Simulation summary

PET-MAD-S 1.6 (machine-learned potential) predicts that a niobium atom occupying a tantalum lattice site (Nb_Ta) in Ti3TaC2N2 (space group R-3m, no. 166) (1 in 4) has a ΔE_sub of 0.13 eV.
r²SCAN-L gives a silicon atom occupying an aluminum lattice site (Si_Al) (next to 6 Al, 3 Mo and 3 Nb) in NbMo3Al2C2 (space group P3m1, no. 156) (1 in 8) (remark: doubtful: it includes the strain energy of another functional's geometry) a ΔE_sub of 0.49 eV.
SG4 predicts that Pd substituting for Au in Y2Rh3Au (space group R-3m) (1 in 4) (remark: doubtful: it includes the strain energy of another functional's geometry) has a ΔE_sub of -0.19 eV.
r²SCAN+D3(BJ) gives a selenium atom occupying a nitrogen lattice site (Se_N) in CN (space group Pnnm, no. 58) (1 in 32) (remark: doubtful: it includes the strain energy of another functional's geometry) a ΔE_sub of 9.24 eV.
r2SCAN meta-GGA gives a phosphorus atom occupying a sulfur lattice site (P_S) in Al2SSe2 (space group I41md, no. 109) (1 in 6) a ΔE_sub of 2.55 eV.
r²SCAN+rVV10 predicts that Au substituting for Pt in MnPt2Ag (space group P2/m) (1 in 16) (remark: doubtful: it includes the strain energy of another functional's geometry) has a ΔE_sub of 0.26 eV.
DFT (PBEsol) gives a palladium atom occupying a platinum lattice site (Pd_Pt) in Nb2Mn3Pt (space group R-3m, no. 166) (1 in 4) a ΔE_sub of 0.85 eV.
r²SCAN+rVV10 gives a bismuth atom occupying a germanium lattice site (Bi_Ge) (site 1 of 3) in ordered Zr0.5Ti0.5NiGe2 (space group P4mm, no. 99) (1 in 16) a ΔE_sub of 1.55 eV.